First-principles data

crystal	symmetry	system	theory	remark	substitution energy [eV]
W3MoSe6Te2	P3m1	Cl substituting for Te (site 2 of 2), 1 in 8	MACE-MPA-0+D3(BJ) (machine-learned potential)	-	-1.11
ordered Ge1.5Si1.5N4	R3	germanium-site antimony, substitution level 1/6	DFT (LDA)	doubtful	3.62